PdAg2F5 (space group C2/c) was studied in GAM (remark: doubtful: it includes the strain energy of another functional's geometry), where its energy of formation equals -1.33 eV/atom.
rhombohedral Fe3Ni5 (space group No. 160) was studied in PBEsol, where its energy of formation equals 0.02 eV/atom.